First-principles data

Task: estimate the DFT-HSE06 result for N-on-O substitutional defect near the amorphous HfO₂/amorphous InGaZn₄O₇ heterointerface (mixed Hf/Zn coordination (2 Hf, 1 Zn), 0.2 Å inside a-InGaZn₄O₇ from interface 2) (remark: one site in one model; one charge is only metastable; the glass itself may hold the carrier; this method missed its lab check).
Answer: charge transition level above the a-InGaZn₄O₇ VBM for -1 → 0, at the fixed geometry of the initial charge state 1.41 eV, E_relax after vertical transition (-1 → 0) 1.25 eV and offset ΔQ of the potential energy minima in the configuration coordinate diagram, 0/-1 4.4 amu^½ Å